a shorted capacitor of wurtzite Al0.67Sc0.33N (0001) on Mo(110) and under Ti-ended TiN(111) (8 cation planes thick, ordered alloy with zigzag chains of the rarer cation, bcc Mo and rock-salt TiN strained to fit the film, abrupt single-domain model, polarized away from the top interface, at the interface that the polarization points toward) was studied in r²SCAN+rVV10 (remark: not checked against measurements; the top electrode is strained by up to 5.6%), where its area-normalised count of contacts from film nitrogen to electrode molybdenum equals 1.2 per nm², its shortest contact distance between film N and electrode Mo atoms equals 2.64 Å, its average length of interfacial contacts between N atoms of the film and Mo atoms of the electrode equals 2.64 Å, its area-normalised count of contacts from film aluminum to electrode molybdenum equals 19.3 per nm², its shortest contact distance between film Al and electrode Mo atoms equals 2.74 Å and its average length of interfacial contacts between Al atoms of the film and Mo atoms of the electrode equals 3.01 Å.